First-principles data

L12 Pt3Fe (Pm-3m), neutral vacant Pt site (VPt), platinum chemical potential at its upper limit by r2SCAN meta-GGA (remark: ends as Fe on Pt's site, 4.7 Å from a vacancy of Fe) → formation enthalpy 1.47 eV
InCuSeS (I2_12_12_1), neutral vacant In site (VIn), indium chemical potential at its upper limit by r2SCAN meta-GGA (remark: ends as Cu on In's site beside a vacancy of Cu) → formation enthalpy 1.98 eV
orthorhombic zinc silicon nitride (Pna2_1), neutral vacant Si site (VSi), silicon chemical potential at its upper limit by r2SCAN meta-GGA → formation enthalpy 11.03 eV
Al16Rh7Hf6 (Fm-3m), neutral vacant Hf site (VHf), hafnium chemical potential at its upper limit by r2SCAN meta-GGA (remark: ends as another defect, in which one Rh atom has left its own site and ends 1.0 Å from the empty one) → formation enthalpy 2.97 eV